Sc on Hf's site next to interstitial Cu in monoclinic HfO2 in P21/c (charge +1, spin 1/2, about C1 symmetry, nucleus: Sc with 7 O at 2.05 to 2.33 Å and 1 Cu at 2.51 Å, part of the defect, 2.51 Å from the atom with the most spin) was studied in DD-PBE0 on HSE06 geometries (remark: transition-metal guests' couplings missed their lab check), where its isotropic ⁴⁵Sc hyperfine coupling a equals -4.94 MHz and its axial ⁴⁵Sc hyperfine coupling b (A∥ = a + 2b) equals 0.32 MHz.
Within PBEsol on HSE06 geometries, the (Sc_Ga + Fᵢ) complex in alpha-gallium(III) nitride (charge 0, spin 1/2, about Cs symmetry, nucleus: Sc with 1 F at 1.94 Å and 4 N at 2.04 to 2.46 Å, part of the defect, 3.12 Å from the atom with the most spin) (remark: transition-metal guests' couplings missed their lab check; this charge is never the stable one) is found to have an isotropic ⁴⁵Sc hyperfine coupling a of -5.92 MHz and an axial ⁴⁵Sc hyperfine coupling b (A∥ = a + 2b) of 0.69 MHz.
Within r2SCAN on HSE06 geometries, the (Al_Mg + Sc_Mg) complex in rock salt magnesia (charge +1, spin 1/2, about C2v symmetry, nucleus: Sc with 6 O at 2.13 to 2.20 Å, part of the defect and with the most spin) (remark: transition-metal guests' couplings missed their lab check; the orbital term is left out, and may be large) is found to have an isotropic ⁴⁵Sc hyperfine coupling a of 6.80 MHz and an axial ⁴⁵Sc hyperfine coupling b (A∥ = a + 2b) of -29.4 MHz.